Crystal; Space group; Case; Theory; Remark; Result
Fe6Co; -; (11-20) slab, ~10 Å thick ({321} of the parent cubic lattice), outermost Fe replaced by Al; r²SCAN; -; "density of states within about 0.2 eV of the Fermi level 0.537 states/eV per atom; spin polarisation near the Fermi level -36.77 %; largest spin moment on one atom 2.883 μB"
FeCoSi; Pnma, No. 62; (0 1 0) slab, 3.7 Å thin film; PBEsol+SOC; -; "density of states within about 0.2 eV of the Fermi level 1.008 states/eV per atom; largest spin moment on one atom 2.311 μB; largest orbital moment on one atom, in size 0.079 μB"
Ti3MoPt; Cmcm, No. 63; -; GGA-PBEsol; -; density of states within about 0.2 eV of the Fermi level 0.700 states/eV per atom
PtNi3; C2/m, No. 12; -; PBEsol+SOC; -; "density of states within about 0.2 eV of the Fermi level 1.560 states/eV per atom; largest spin moment on one atom 0.684 μB; largest orbital moment on one atom, in size 0.100 μB"
Ru2Co; P-6m2; -; BLYP; -; "density of states within about 0.2 eV of the Fermi level 1.025 states/eV per atom; spin polarisation near the Fermi level -7.74 %; largest spin moment on one atom 1.084 μB"
La3GaO; C2/m, No. 12; (0 1 0) slab, 8.7 Å thin film; HISS; -; density of states within about 0.2 eV of the Fermi level 0.629 states/eV per atom
LaFe2PN; Cmcm, No. 63; (1 0 0) slab, 5.6 Å thin film; SOGGA; -; density of states within about 0.2 eV of the Fermi level 1.063 states/eV per atom
Mo2RuNi; -; (100) slab, t_film ≈ 8 Å, surface ∥ parent {110}_tet, Pt replacing the outermost Ni; HSE; -; density of states within about 0.2 eV of the Fermi level 0.642 states/eV per atom
Y3PdAg2; P4/mmm, No. 123; (1 1 0) slab, 7.5 Å thin film; optB86b-vdW; -; density of states within about 0.2 eV of the Fermi level 0.891 states/eV per atom
TiTaW2; Imm2; (010) surface, 4.5 Å film; WC; -; density of states within about 0.2 eV of the Fermi level 1.296 states/eV per atom
ordered Sr0.5Ca0.5AuSn; P-3m1, No. 164; -; LDA; -; density of states within about 0.2 eV of the Fermi level 0.319 states/eV per atom
CoNi2; -; (001) film, about 10 Å thick; HSE03; -; "density of states within about 0.2 eV of the Fermi level 0.319 states/eV per atom; largest spin moment on one atom 2.174 μB"
Ca2Mg4Zn; -; (0001) slab, ca. 15 Å thick, in the ordered crystal's own setting; MS0; -; density of states within about 0.2 eV of the Fermi level 0.665 states/eV per atom
HfZr2Cu; P4/mmm; (110) surface, 8.9 Å film; HISS; -; density of states within about 0.2 eV of the Fermi level 0.952 states/eV per atom
Ba2YOsO6; Fm-3m, No. 225; (1 1 0) slab, 8.8 Å thin film; GGA-PBEsol; not the ground state; "density of states within about 0.2 eV of the Fermi level 0.387 states/eV per atom; spin polarisation near the Fermi level -11.26 %; largest spin moment on one atom 0.974 μB"
YAuAgIn; F-43m, No. 216; (1 1 0) slab, 9.7 Å thin film; TM; -; density of states within about 0.2 eV of the Fermi level 0.563 states/eV per atom